Computed values

According to r2SCAN+rVV10, a surface O atom (bonded to 3 Hf, and to S of the adsorbate; 0.2 Å below the adsorbate-free surface's top heavy atom) beside reacted SF4 (split into F3S (on Hf and O) and F (on Hf)) on bare m-HfO2(-111) surface (coverage 0.76 × 10¹⁴ cm⁻²) (remark: other products may be lower) has a d_min(O–Hf) of 2.28 Å, a max. O-Hf bond distance of 2.71 Å and an oxygen–sulfur bond distance to the adsorbate of 1.53 Å.